Simulation summary

When the reaction PtCl2(CO)⁺(g) → PtCl(CO)⁺(g) + Cl(g) is calculated with ωB97M-V//ωB97X-D3(BJ) (remark: not checked against measurements), the E_diss at 0 K is 2.41 eV. We ran ωB97M-V//ωB97X-D3(BJ) on the reaction BFCl2⁺(g) → BFCl⁺(g) + Cl(g) (remark: not checked against measurements) and found that its E_diss at 0 K is 1.26 eV. We ran ωB97M-V//ωB97X-D3(BJ) on the gas-phase dissociation Te(iPr)2⁻ (in loosely held pieces) → Te(iPr) + iPr⁻ (remark: not checked against measurements; a structure keeps a stray imaginary mode; the ion is at best metastable) and found that its E_diss at 0 K is 2.22 eV. When the gas-phase dissociation V(OH)2⁻ → V(OH) + OH⁻ is calculated with ωB97M-V//ωB97X-D3(BJ) (remark: not checked against measurements; a ground state's spin is unsure; spin-contaminated), the E_diss at 0 K is 3.72 eV. We ran ωB97M-V//ωB97X-D3(BJ) on the gas-phase dissociation SbMe2(SMe)⁺ → SbMe(SMe) + CH3⁺ (remark: not checked against measurements) and found that its E_diss at 0 K is 4.24 eV. When removal of one neutral hydrogen atom from gaseous SnH2(OH)2⁻ to leave SnH(OH)2⁻ is calculated with ωB97M-V//ωB97X-D3(BJ) (remark: not checked against measurements), the E_diss at 0 K is 0.88 eV. We ran ωB97M-V//ωB97X-D3(BJ) on the gas-phase dissociation InMe(AsH3)⁺ → In(AsH3) + CH3⁺ (remark: not checked against measurements) and found that its E_diss at 0 K is 5.16 eV. When the gas-phase dissociation WF5(NEt2)⁻ → WF4(NEt2) + F⁻ is calculated with ωB97M-V//ωB97X-D3(BJ) (remark: not checked against measurements), the E_diss at 0 K is 3.69 eV. When rearranged SbO(OH)2⁺ → Sb(OH)2 + O⁺ (gas phase) is calculated with ωB97M-V//ωB97X-D3(BJ) (remark: not checked against measurements), the E_diss at 0 K is 7.84 eV. We ran ωB97M-V//ωB97X-D3(BJ) on the gas-phase dissociation IrMeCl2⁻ → IrCl2⁻ + CH3 (remark: not checked against measurements) and found that its E_diss at 0 K is 2.03 eV. We ran ωB97M-V//ωB97X-D3(BJ) on the gas-phase dissociation WO2Et2⁻ → WO2Et⁻ (rearranged) + C2H5 (remark: not checked against measurements) and found that its E_diss at 0 K is 1.44 eV. When the gas-phase dissociation allyl⁺ → CH2=C=CH2 + H⁺ (parent molecule: allyl radical) is calculated with ωB97M-V//ωB97X-D3(BJ) (remark: not checked against measurements), the E_diss at 0 K is 7.82 eV.